Simulation summary

r²SCAN+U predicts that a random solid solution of Sr6YMn0.25Sc0.75(BO3)6 in P-1 has a heat of formation of -3.23 eV per atom.
r²SCAN+U gives a random solid solution of Lu0.5Y0.5NiO3 in P2_1/c a heat of formation of -2.49 eV per atom.
r2SCAN meta-GGA gives ordered BeTe0.5Se0.5 in I-42d a heat of formation of -0.67 eV per atom.
r²SCAN+rVV10 predicts that TiAsS4 in P2/m has a heat of formation of -0.74 eV per atom.